Crystal & Space group & Case & Method & Remark & Average Fermi velocity [×10⁵ m/s] \\
\hline
Hf2 In5 & P4/mbm & r2SCAN-relaxed structure & r2SCAN+SOC & - & 4.93 \\
Ba1 Ni1 Sn3 & I4mm & r2SCAN-relaxed structure & LAK & - & 6.99 \\
Hf1 Pd1 Si1 & Pnma & r²SCAN geometry, b < a < c setting & r²SCAN & its Fermi surface is small, so slight doping could change this greatly & 3.86 \\
Ir1 Zr2 & I4/mcm & r2SCAN-relaxed structure & LAK & the lattice has imaginary phonons at 295 K in one or more functionals & 3.44 \\
B2 Ir5 Mg2 Zn1 & P4/mbm & r2SCAN-relaxed structure & r2SCAN+SOC & - & 5.99 \\
Hg1 Pd5 Se1 & P4/mmm & r2SCAN-relaxed structure & HSE & - & 5.84 \\
Ca3 Ga4 Ni4 & I-43m & r2SCAN-relaxed structure & LAK & - & 3.85 \\
ScRhSi2 & Pnma & r2SCAN structure, axes b < a < c & r2SCAN+SOC & - & 4.91 \\
HfGa2-type TiAl2 & - & r2SCAN-relaxed structure & r²SCAN & - & 4.88 \\
Ca2 Hg1 & Pnma & r²SCAN geometry, b < a < c setting & LAK & - & 4.12 \\
Pd1 Si1 Y1 & Pmmn & r²SCAN geometry, a < c < b setting & r²SCAN & - & 5.21 \\
B2 MgPd & - & r2SCAN-relaxed structure & LAK & the lattice has imaginary phonons at 295 K in one or more functionals & 9.79 \\